{"compound": "aqueous [AsCl4]⁻", "system": "distorted seesaw, singlet", "method": "ωB97M-V/SMD//B3LYP-D4 with no outer waters", "lowest As–Cl bond order (Wiberg)": 0.49, "maximum As–Cl Wiberg bond index": 0.87}